Simulation summary

Within r2SCAN meta-GGA, the (001) surface of SmMg2H7 in P41212 (ending in half a plane of H over Mg, H, SmH3, H, Mg, 2 H, Mg, H, SmH3, H, Mg, 2 H, Mg, H, SmH3, H, Mg and 2 H, from the bulk band edges) (remark: 4f levels left out) is found to have an ionization potential of 6.56 eV.